Calculated properties

With r²SCAN, we obtain for Ta4IrAg3 (Pmmm) a V/N of 16.8 Å3/atom. Calculations on Sr₃Sb₂O₈ (#166) with GGA-PBEsol yield an E_form of -2.19 eV per atom.